First-principles data

SnPt3SSe7 (P3m1), neutral missing Se atom (site 5 of 7), 48-atom simulation cell, with respect to the elemental phases; DFT-LDA (remark: doubtful: it includes the strain energy of another functional's geometry); defect formation energy 2.29 eV
Na2LiTaS4 (P-42m), neutral antisite Ta on the Li sublattice, 32-atom simulation cell, with respect to the elemental phases; HSE06 hybrid DFT (remark: doubtful: it includes the strain energy of another functional's geometry); defect formation energy 2.20 eV